DFT results

compound  symmetry  method  V/N [A^3/atom]
ScGa3O6  R3  SevenNet-l3i5 (machine-learned potential)  10.5
ScGe2BiSe5  #156  rev-vdW-DF2  25.1